r²SCAN+rVV10 predicts that a Ti atom (in I3Ti; bonded to 3 I, and to Ni of the surface) of reacted TiI4 (split into I3Ti (on Ni) and I (on Al and Ni)) on bare, unpassivated (110) NiAl (1.08 nm⁻² coverage) (remark: other products may be lower) has a minimum Ti–I bond length of 2.62 angstrom, a distance from Ti to its farthest bonded I neighbor of 2.65 angstrom, a r(Ti_ads–Ni_surf) of 2.26 angstrom and a Δz above the uppermost heavy atom of the adsorbate-free surface of 2.2 angstrom.
r²SCAN+rVV10 gives a Ti atom (bonded to 4 I, and to 2 O of the surface) of intact adsorbed TiI4 on amorphous Al2O3 with 7.2 OH per nm² (coverage 0.90 per nm²) (remark: one small patch, and a learned potential made the glass; the surface is metastable, as it has a lower form; partly dissociated, with a bond stretched by over 18%; a bond of the surface opens) a minimum Ti–I bond length of 2.64 angstrom, a distance from Ti to its farthest bonded I neighbor of 3.00 angstrom, a length of the shortest bond from titanium to surface oxygen of 1.97 angstrom, a d_max(Ti–O) to the surface of 2.04 angstrom and a Δz above the uppermost heavy atom of the adsorbate-free surface of 0.2 angstrom.
r²SCAN+rVV10 predicts that a Ti atom (bonded to 4 I, and to 2 Ru and 2 Al of the surface) of intact adsorbed TiI4 on bare, unpassivated (110) RuAl (1.00 nm⁻² coverage) (remark: partly dissociated, with a bond stretched by over 18%; at best metastable, as a reacted form is lower) has a minimum Ti–I bond length of 2.77 angstrom, a distance from Ti to its farthest bonded I neighbor of 3.03 angstrom, a length of the shortest bond from titanium to surface ruthenium of 2.38 angstrom, a d_max(Ti–Ru) to the surface of 3.01 angstrom, a length of the shortest bond from titanium to surface aluminum of 2.63 angstrom and a d_max(Ti–Al) to the surface of 2.91 angstrom.